First-principles data

## Ag2Au4In3 (C2/m)
r2SCAN meta-GGA results
plasma frequency: 6.40 eV
√⟨v_F²⟩: 10.8 ×10⁵ m/s
ρ$_{0λ}$ product: 13.7 ×10⁻¹⁶ Ω m²
lowest free-carrier plasma energy: 5.97 eV
maximum Drude plasma frequency: 7.14 eV
resistivity–mean free path product along the best axis: 11.2 ×10⁻¹⁶ Ω m²

## Ba3PbRhO6 (R-3c)
HSE06 hybrid DFT results
computed band gap E$_g$: 0.00 eV

## GaVO$_3$ (Pnma)
r²SCAN+U results
average partial charge on gallium by Bader partitioning: 1.94 e
average partial charge on vanadium by Bader partitioning: 1.95 e
average partial charge on oxygen by Bader partitioning: -1.30 e

## Fe$_2$HfSi (Cmcm)
r2SCAN meta-GGA results
N(E$_F$) including spin-orbit coupling: 0.48 per eV per atom
cohesive energy per atom with spin-orbit coupling (SOC): 5.38 eV per atom

## Zr3Au2Al (P4/mmm)
r2SCAN meta-GGA results
real part of the dielectric constant at a wavelength of 633 nm: -6.1
imaginary part of the relative permittivity at 633 nm: 18

## Cu3CrTe3S (R3m)
r2SCAN meta-GGA results
total magnetic moment per atom: 0.00 μB/atom

## MgAg5Ga2 (I4/mmm)
r2SCAN meta-GGA results
position of the reflectivity dip: 440 nm
reflectance R(λ$_{dip}$): 58 %

## PbHgBr$_2$ (R$\bar{3}$m)
r²SCAN+rVV10 results
volume per atom: 36.6 Å³ per atom

## ordered Cs$_{0.5}$Li$_{0.5}$Te (I$\bar{4}$2d)
r²SCAN+rVV10 results
5p-projected electron count per Cs site in the occupied bands: 6.0
barycentre of the filled part of the Cs 5p band referenced to the Fermi energy: -8.71 eV
5s-projected electron count per Te site in the occupied bands: 1.8
barycentre of the filled part of the Te 5s band referenced to the Fermi energy: -10.60 eV
5p-projected electron count per Te site in the occupied bands: 4.7
barycentre of the filled part of the Te 5p band referenced to the Fermi energy: -1.95 eV

## Mg$_5$Ag$_4$Ga (P4/mmm)
r2SCAN meta-GGA results
compression modulus: 67 GPa

## CsMnAs (P4/nmm)
r²SCAN+rVV10 results
4p-projected electron count per As site in the occupied bands: 4.6
As 4p-band center vs. VBM (occupied states): -2.14 eV

## Li$_4$GeIrO$_6$ (C2)
r2SCAN meta-GGA results
volume per atom: 8.8 Å³ per atom

## Nd$_2$Mn$_3$Sb$_4$S$_{12}$ (P$\bar{1}$)
r2SCAN meta-GGA results
M$_{tot}$ (excl. 4f): 0.00 μB per formula unit

## RbAcW$_2$O$_8$ (C2/m)
r2SCAN meta-GGA results
m$_e$* (DOS): 11 m_e
300 K effective density of conduction-band states N$_C$: 9.4e+20 cm⁻³
gap to the next-higher conduction band: 0.00 eV
hole effective mass: 5.7 m_e
hole density-of-states effective mass: 8.7 m_e
effective density of states in the valence band at room temperature: 6.4e+20 cm⁻³

## Sr$_3$Th$_3$UN$_8$ (R$\bar{3}$m)
r2SCAN meta-GGA results
⟨V$_{Bader}$⟩(Sr): 18.5 Å³
⟨V$_{Bader}$⟩(Th): 20.1 Å³
⟨V$_{Bader}$⟩(U): 15.2 Å³
⟨V$_{Bader}$⟩(N): 18.6 Å³

## Ba$_5$Bi$_3$F (I4/mcm)
r²SCAN+rVV10 shifted to the HSE06 gap results
ordinary-ray index of refraction at a wavelength of 589 nm: 3.47
refractive index for 589 nm light polarised parallel to the c-axis: 4.05

## NiCr$_2$GeO$_6$ (R3)
r²SCAN+U results
opposite-spin valence band edge below the VBM: 0.60 eV
energy of the other spin channel's band edge above the conduction band minimum: 0.78 eV

## LaPt$_2$GeSi (P4/nmm)
r2SCAN meta-GGA results
5d-projected electron count per La site in the occupied bands: 2.2
barycentre of the filled part of the La 5d band referenced to the Fermi energy: -2.97 eV
4f-projected electron count per La site in the occupied bands: 0.2
barycentre of the filled part of the La 4f band referenced to the Fermi energy: -2.36 eV
5d-projected electron count per Pt site in the occupied bands: 8.9
barycentre of the filled part of the Pt 5d band referenced to the Fermi energy: -4.06 eV

## CuAlBr3Cl (P1)
r²SCAN+rVV10 results
volume per atom: 26.7 Å³ per atom

## NpSi (Cmcm)
r2SCAN meta-GGA results
⟨V$_{Bader}$⟩(Np): 23.4 Å³
⟨V$_{Bader}$⟩(Si): 21.5 Å³

## Mg2Co3Ga4 (Fmmm)
r2SCAN meta-GGA results
remark: elastically unstable
C44: 49.8 GPa
C55: -19.1 GPa
C66: 63.5 GPa

## RhPt5Zn4 (P4/mmm)
r2SCAN meta-GGA results
Fermi-level DOS projected onto Rh 4d orbitals (per eV per Rh atom): 1.14
Fermi-level DOS projected onto Pt 5d orbitals (per eV per Pt atom): 0.28
Fermi-level DOS projected onto Zn 3d orbitals (per eV per Zn atom): 0.009

## Cs$_2$NaCrI$_6$ (P$\bar{3}$m1)
r²SCAN+U+rVV10 results
formation energy from the elements: -1.24 eV per atom

## LiTlZnTe$_2$ (C2/m)
HSE06 hybrid DFT results
computed direct band gap: 2.02 eV
bandgap calculated with spin–orbit coupling (SOC): 1.59 eV
computed lowest direct bandgap including spin-orbit interaction: 1.79 eV